titanium trialuminide in I4/mmm, no. 139, free-standing (101) nanofilm (thickness 0.44 nm), D022 structure, 5 atomic layers, both faces Al-terminated and cut 0.87 Å above the next Al layer by r2SCAN (remark: magnetic here, unlike the bulk, perhaps spuriously) => geometry-optimised interlayer separation (layers 1 and 2 from the top) 0.652 Å, geometry-optimised interlayer separation (layers 2 and 3 from the top) 0.948 Å, geometry-optimised interlayer separation (layers 3 and 4 from the top) 0.948 Å
gas-phase dissociative ionization e⁻ + AlPhCl → AlCl + Ph⁺ + 2 e⁻ by r2SCAN-D4//ωB97X-D3(BJ) (remark: not checked against measurements) => thermodynamic threshold energy at 0 K 10.24 eV
gaseous RuS2, name: ruthenium disulfide by binary-encounter-Bethe (BEB) theory on Hartree-Fock orbitals with an ωB97M-V threshold (remark: not checked against measurements; its ionization threshold is unsure; Hartree-Fock's electronic state may differ from DFT's; a ground state's spin is unsure) => kiz (Maxwellian, Te = 2 eV) 5.1e-16 m³/s, kiz (Maxwellian, Te = 3 eV) 3.7e-15 m³/s, kiz (Maxwellian, Te = 5 eV) 2.1e-14 m³/s, kiz (Maxwellian, Te = 10 eV) 9.4e-14 m³/s
Mo3Al in Pm-3n, substitutional Cl impurity at the Al site by r2SCAN + defect scattering theory (remark: not checked against measurements) => dρ_0/dc (c → 0) 23.6 μΩ cm per at.%